With r2SCAN+rVV10, we obtain for an O atom (in ClMoO2; bonded to Mo, and to La of the surface; one of 2 alike) of the adsorbed product of the step MoO2Cl2 → MoO2Cl* + Cl* on clean hexagonal La2O3(0001) (adsorbed at an areal density of 0.83/nm²) (remark: the product may have lower forms) a bond length O-Mo of 1.76 Å, a bond length O-La (to the surface) of 2.43 Å and a height above the adsorbate-free surface's top heavy atom of 1.9 Å.
With DFT-r2SCAN, we obtain for ZrO2 (polar orthorhombic, No. 29) doped with Sr and Mo on 6.25% and 6.25% of the cation sites respectively (fully relaxed, one Zr28Sr2Mo2O64 special quasirandom structure (SQS), single-domain, x_1 along the long axis and x_3 along P, with P referenced to fluorite) (remark: not checked against measurements; the polar phase is strongly distorted; uncertain, as one strain is very soft; functionals disagree widely) a piezoelectric constant d33 of -20.5 pm/V.
With ωB97M-V/SMD//B3LYP-D4, we obtain for the wet-etch step in which aqueous NH2OH, reacting through its O, breaks the Si-O bond of Si(OH)3-OSiH3 (cluster model for SiO2) (3 added explicit waters, c(etchant) = 1 mol/L, along the associative path) (remark: this method missed its lab check; the change with temperature is unreliable) a Gibbs energy barrier at 80 °C (largest rise from the reactants or any minimum reached first) of 98.4 kJ/mol and a log10 of the Eyring rate per bond in s⁻¹ (80 °C, 1 mol/L of etchant) of -1.7.
With LC-ωPBE-D3(BJ)/SMD//B3LYP-D4, we obtain for the aqueous cleavage of the Ge-H bond of Ge(GeH3)2F-H (a cluster model of germanium) by HF2⁻ (3 further explicit waters, etchant at 1 mol/L, associative path) (remark: this method missed its lab check) a Gibbs energy of the reactant complex relative to the separated reactants (25 °C) of 26.9 kJ/mol, a Gibbs energy of the intermediate relative to the separated reactants (adduct, 25 °C) of 25.5 kJ/mol, a Gibbs energy of the second transition state relative to the separated reactants (Ge-H breaks and H transfer, 25 °C) of 128.7 kJ/mol and a Gibbs energy of the product complex relative to the separated reactants (25 °C) of 6.8 kJ/mol.
Calculations on Ti on Hf's site in HfZrO4 (P21) (an ordered alloy) with DFT-r2SCAN yield a Bader charge of the Ti atom (defect charge +2) of 2.34 e, a Bader charge of the Ti atom (defect charge 0) of 2.36 e, a Bader charge of the Ti atom (defect charge -1) of 2.06 e and a Bader charge of the Ti atom (defect charge -2) of 1.74 e.
With ωB97M-V//ωB97X-D3(BJ), we obtain for the gas-phase dissociative electron attachment e⁻ + MgCp2 → MgCp + Cp⁻ (remark: not checked against measurements) a thermochemical threshold energy at 0 K of 1.74 eV.
With LDA on r2SCAN+rVV10 geometries, we obtain for a ferroelectric o-phase (Pca21) Hf0.5Zr0.5O2 (001) layer between two grounded W (110) contacts (film thickness 8 cation layers, ordered cations, bcc W constrained to the film's in-plane lattice, abrupt junctions, one domain, P vs. cubic fluorite, O inserted at the top interface at 1/2 per cation of the last plane) (remark: not checked against measurements; such voltages were far off in lab checks, mostly with the wrong sign) a built-in voltage (top electron barrier minus bottom, at zero displacement field) of -0.14 V.
Calculations on clean TiN(100) with adsorbed MoCl5 (molecularly adsorbed at 0.86 per nm²) with rev-vdW-DF2 yield a shortest bond from adsorbate Cl to surface Ti of 2.41 Å.
Calculations on antimony at the boron position in zinc-blende boron phosphide (1E20 defects/cc, defect charge +2, free-carrier scattering off) with HSE06 (partly with r2SCAN force constants) + T-matrix and Boltzmann transport (remark: the same calculation in r2SCAN missed its lab check on dopants that give free carriers; from a small supercell, whose images affect the defect strongly) yield a lattice thermal conductivity at 300 K (with only the defect's mass change) of 148 W/(m K) and a lattice thermal conductivity at 300 K (with only the defect's force-constant change) of 303 W/(m K).
With DFT-r2SCAN, we obtain for a defect pair of calcium at the aluminum position and carbon at the aluminum position in α-alumina (C1-symmetric defect with net charge 0) a mean distance from C to 2 O neighbours (for the defect's C) of 1.268 Å and a net spin moment of 0 μB.
Calculations on HfCp2Cl2 adsorbed on bare Cu2O(111) (molecularly adsorbed at 0.81 per nm²) with rev-vdW-DF2//r2SCAN+rVV10 (remark: not checked against measurements; partly dissociated, with a bond stretched by over 18%) yield an adsorption energy (negative if bound) of -2.36 eV.
Calculations on molybdenum at the gallium position in α-gallium nitride (net spin moment: 0 μB for charge +3, 1 μB for charge +2) with DD-r2SCAN (remark: such barriers missed their lab check, and real ones can be far lower) yield a Marcus capture barrier (electron capture at charge +3) of 1.61 eV, a classical capture barrier from the configuration-coordinate curves (hole capture at charge +2) of 0.06 eV and a Marcus capture barrier (hole capture at charge +2) of 0.05 eV.